* ScInO2Se (P2/m), at 10 GPa: PBEsol lattice constant a 4.067 Å, lattice constant b 3.317 Å, lattice constant c 5.900 Å, density 5.950 g/cm³, mean distance to the nearest neighbour 2.127 Å, shortest distance from Sc to its first shell of neighbours 1.964 Å
* Ag₂CuSn (Pmm2), -1% [001] uniaxial strain: r2SCAN lattice constant a 4.635 Å, lattice constant b 6.041 Å, lattice constant c 4.945 Å, density 9.547 g/cm³, mean distance to the nearest neighbour 2.833 Å, shortest distance from Cu to its first shell of neighbours 2.841 Å